First-principles data

Q: What does optB88-vdW give for a (100) slab of indium gallium phosphide In4GaP5 (I-4, No. 82) (13.7 Å thick layer) (remark: doubtful: it includes the strain energy of another functional's geometry)?
A: The surface energy γ is 0.96 J/m².

Q: What does SCAN+rVV10 give for a (010) slab of calcium zirconium oxide Ca2ZrO4 (Pbam, No. 55) (9.8 Å thick layer) (remark: doubtful: it includes the strain energy of another functional's geometry)?
A: The surface energy γ is 1.44 J/m².

Q: What does r2SCAN+rVV10 give for a (11-20) slab of potassium magnesium cobalt hydride K2MgCoH6 (P-3m1, No. 164) (8.6 Å thick layer)?
A: The surface energy γ is 0.36 J/m².

Task: estimate the MACE-MPA-0 (machine-learned potential) result for a (100) slab of LaAu2In2 intermetallic (I4/mmm, No. 139) (6.5 Å thick layer).
Answer: surface energy γ 0.74 J/m²

Task: estimate the hybrid DFT (HSE06) result for a (010) slab of MgZrNi2 intermetallic (Amm2, No. 38) (10.1 Å thick layer) (remark: doubtful: it includes the strain energy of another functional's geometry).
Answer: surface energy γ 1.69 J/m²

Task: estimate the HSE12 result for the (10-10) surface of MgSc2Hf (R-3m) (3.7 Å film) (remark: doubtful: it includes the strain energy of another functional's geometry).
Answer: surface energy γ 1.30 J/m²

Q: What does DFT (PBEsol) give for a (110) slab of V3Rh2Pt intermetallic (P4/mmm, No. 123) (7.6 Å thick layer)?
A: The surface energy γ is 2.97 J/m².

Q: What does PET-OMat-S (machine-learned potential) give for a (100) slab of Au8Ag3 intermetallic (C2/m, No. 12) (8.8 Å thick layer)?
A: The surface energy γ is 0.89 J/m².

Q: What does DFT (LDA) give for a (110) slab of cobalt zinc silicide Co2ZnSi (P4/mmm, No. 123) (3.8 Å thick layer) (remark: doubtful: it includes the strain energy of another functional's geometry)?
A: The surface energy γ is 2.44 J/m².

Task: estimate the hybrid DFT (HSE06) result for a (110) slab of MgScCu2 intermetallic (Fm-3m, No. 225) (8.9 Å thick layer) (remark: doubtful: it includes the strain energy of another functional's geometry).
Answer: surface energy γ 1.25 J/m²

Task: estimate the MS-B86bl result for the (100) surface of SrRh2SiAs (I4mm) (8.2 Å film) (remark: doubtful: it includes the strain energy of another functional's geometry).
Answer: surface energy γ 1.10 J/m²

Q: What does DFT (PBEsol) give for a (100) slab of SrRh2Zn2 intermetallic (I4/mmm, No. 139) (6.4 Å thick layer)?
A: The surface energy γ is 1.31 J/m².

Q: What does PET-MAD-S 1.6 (machine-learned potential) give for a (010) slab of In4Sn5 intermetallic (C2/m, No. 12) (7.2 Å thick layer)?
A: The surface energy γ is 0.38 J/m².

Q: What does DFT (r2SCAN) give for a (100) slab of strontium palladium gallium silicide SrPd2GaSi (P4/nmm, No. 129) (6.4 Å thick layer)?
A: The surface energy γ is 0.96 J/m².

Task: estimate the DFT (PBEsol) result for a (311) slab of face-centered cubic Ir (10.4 Å thick layer).
Answer: surface energy γ 3.34 J/m²

Task: estimate the hybrid DFT (HSE06) result for a (001) slab of YCu4 intermetallic (I4/mmm, No. 139) (6.7 Å thick layer) (remark: doubtful: it includes the strain energy of another functional's geometry).
Answer: surface energy γ 1.17 J/m²